DFT results

| Compound | Space group | System | Method | Remark | Result |
|---|---|---|---|---|---|
| AlN (aluminium nitride) | - | indium–vacancy pair moving on the aluminum sublattice, path: the lowest for long-range travel within one plane, charge -3 | r2SCAN | a rival form or path lies close; not checked against measurements | Em(ΔV/V0 = -1.5%, hydrostatic strain) 2.361 eV; Em(ΔV/V0 = +1.5%, hydrostatic strain) 2.421 eV; migration energy at -2% biaxial strain in the (001) plane 2.134 eV; migration energy at +2% biaxial strain in the (001) plane 2.647 eV; minimum hopping barrier among orientations at ε = -1% under uniaxial stress σ ∥ [100] 2.233 eV; minimum hopping barrier among orientations at ε = +1% under uniaxial stress σ ∥ [100] 2.375 eV |
| WC-type tantalum(III) nitride | - | silicon–vacancy pair moving on the tantalum sublattice, path: the lowest for long-range travel within one plane | PBEsol | not checked against measurements | Em(ΔV/V0 = -1.5%, hydrostatic strain) 3.733 eV; Em(ΔV/V0 = +1.5%, hydrostatic strain) 3.490 eV; migration energy at -2% biaxial strain in the (001) plane 3.875 eV; migration energy at +2% biaxial strain in the (001) plane 3.216 eV; minimum hopping barrier among orientations at ε = -1% under uniaxial stress σ ∥ [100] 3.596 eV; minimum hopping barrier among orientations at ε = +1% under uniaxial stress σ ∥ [100] 3.526 eV |
| cubic scandium sesquioxide | Ia-3 | chlorine–vacancy pair moving on the oxygen sublattice, path: the lowest for long-range travel, charge +3 | r2SCAN | a rival form or path lies close; not checked against measurements | Em(ΔV/V0 = -1.5%, hydrostatic strain) 2.197 eV; Em(ΔV/V0 = +1.5%, hydrostatic strain) 2.072 eV; diffusion barrier with -2% equibiaxial strain applied in the (001) plane (most favourable orientation) 2.215 eV; diffusion barrier with +2% equibiaxial strain applied in the (001) plane (most favourable orientation) 1.885 eV; minimum hopping barrier among orientations at ε = -1% under uniaxial stress σ ∥ [110] 2.200 eV; minimum hopping barrier among orientations at ε = +1% under uniaxial stress σ ∥ [110] 1.987 eV |
| HfZrO4 (hafnium zirconate) | Pc | diffusion of interstitial nitrogen, an ordered alloy, path: the lowest for long-range travel along one line, charge +3 | r2SCAN | a rival form or path lies close; not checked against measurements | Em(ΔV/V0 = -1.5%, hydrostatic strain) 0.949 eV; Em(ΔV/V0 = +1.5%, hydrostatic strain) 0.941 eV; migration energy at -2% biaxial strain in the (001) plane 0.899 eV; migration energy at +2% biaxial strain in the (001) plane 1.044 eV; migration energy at -1% strain under uniaxial stress along [100] 1.018 eV; migration energy at +1% strain under uniaxial stress along [100] 0.872 eV |
| ZnO (zinc monoxide) | - | diffusion of interstitial tin, path: the lowest for long-range travel within one plane, charge +2 | r2SCAN | a rival form or path lies close; not checked against measurements | Em(ΔV/V0 = -1.5%, hydrostatic strain) 0.900 eV; Em(ΔV/V0 = +1.5%, hydrostatic strain) 0.985 eV; migration energy at -2% biaxial strain in the (001) plane 0.832 eV; migration energy at +2% biaxial strain in the (001) plane 1.048 eV; minimum hopping barrier among orientations at ε = -1% under uniaxial stress σ ∥ [100] 0.926 eV; minimum hopping barrier among orientations at ε = +1% under uniaxial stress σ ∥ [100] 0.968 eV |
| monoclinic ZrO2 | P21/c | As migration by the interstitial mechanism, path: the lowest for long-range travel within one plane, charge -1 | r2SCAN | a rival form or path lies close; not checked against measurements | Em(ΔV/V0 = -1.5%, hydrostatic strain) 2.073 eV; Em(ΔV/V0 = +1.5%, hydrostatic strain) 1.450 eV; migration energy at +2% biaxial strain in the (001) plane 1.702 eV; migration energy at -1% strain under uniaxial stress along [100] 1.901 eV; migration energy at +1% strain under uniaxial stress along [100] 1.660 eV |
| Si (elemental silicon) | - | antimony–vacancy pair moving on the silicon sublattice, path: the lowest for long-range travel, charge -1 | r2SCAN | a rival form or path lies close; this method missed its lab check | Em(ΔV/V0 = -1.5%, hydrostatic strain) 1.231 eV; Em(ΔV/V0 = +1.5%, hydrostatic strain) 1.260 eV; diffusion barrier with -2% equibiaxial strain applied in the (001) plane (most favourable orientation) 1.069 eV; diffusion barrier with +2% equibiaxial strain applied in the (001) plane (most favourable orientation) 1.013 eV; minimum hopping barrier among orientations at ε = +1% under uniaxial stress σ ∥ [110] 1.274 eV |
| cubic boron nitride | - | diffusion of interstitial hydrogen, path: the lowest for long-range travel, charge -1 | r2SCAN | not checked against measurements | Em(ΔV/V0 = -1.5%, hydrostatic strain) 1.454 eV; Em(ΔV/V0 = +1.5%, hydrostatic strain) 1.305 eV; diffusion barrier with -2% equibiaxial strain applied in the (001) plane (most favourable orientation) 1.377 eV; diffusion barrier with +2% equibiaxial strain applied in the (001) plane (most favourable orientation) 1.134 eV; minimum hopping barrier among orientations at ε = -1% under uniaxial stress σ ∥ [110] 1.296 eV; minimum hopping barrier among orientations at ε = +1% under uniaxial stress σ ∥ [110] 1.181 eV |
| theta-aluminum(III) oxide | C2/m | silicon–vacancy pair moving on the aluminum sublattice, path: the lowest for long-range travel along one line, charge -2 | r2SCAN | a rival form or path lies close; not checked against measurements | Em(ΔV/V0 = -1.5%, hydrostatic strain) 3.348 eV; Em(ΔV/V0 = +1.5%, hydrostatic strain) 3.300 eV; migration energy at +2% biaxial strain in the (001) plane 2.954 eV; migration energy at -1% strain under uniaxial stress along [100] 3.221 eV; migration energy at +1% strain under uniaxial stress along [100] 3.384 eV |
| β-trisilicon tetranitride | - | diffusion of interstitial iron, path: the lowest for long-range travel along one line, charge 0 | r2SCAN | the supercell may bias an open shell's anisotropy; not checked against measurements | Em(ΔV/V0 = -1.5%, hydrostatic strain) 0.404 eV; Em(ΔV/V0 = +1.5%, hydrostatic strain) 0.329 eV; migration energy at -2% biaxial strain in the (001) plane 0.496 eV; migration energy at +2% biaxial strain in the (001) plane 0.221 eV; minimum hopping barrier among orientations at ε = -1% under uniaxial stress σ ∥ [100] 0.373 eV; minimum hopping barrier among orientations at ε = +1% under uniaxial stress σ ∥ [100] 0.325 eV |
| Si2N2O (disilicon dinitride oxide) | Cmc21 | diffusion of interstitial hydrogen, path: the lowest for long-range travel along one line, charge +1 | r2SCAN | a rival form or path lies close; not checked against measurements | Em(ΔV/V0 = -1.5%, hydrostatic strain) 1.669 eV; Em(ΔV/V0 = +1.5%, hydrostatic strain) 1.563 eV; migration energy at -2% biaxial strain in the (001) plane 1.750 eV; migration energy at +2% biaxial strain in the (001) plane 1.552 eV; migration energy at -1% strain under uniaxial stress along [100] 1.597 eV; migration energy at +1% strain under uniaxial stress along [100] 1.628 eV |
| monoclinic hafnium(IV) oxide | P21/c | zirconium–vacancy pair moving on the hafnium sublattice, path: the lowest for long-range travel along one line, charge -4 | r2SCAN | a rival form or path lies close; not checked against measurements | Em(ΔV/V0 = -1.5%, hydrostatic strain) 3.068 eV; migration energy at -2% biaxial strain in the (001) plane 3.075 eV; migration energy at +2% biaxial strain in the (001) plane 3.069 eV; migration energy at -1% strain under uniaxial stress along [100] 3.146 eV; migration energy at +1% strain under uniaxial stress along [100] 3.139 eV |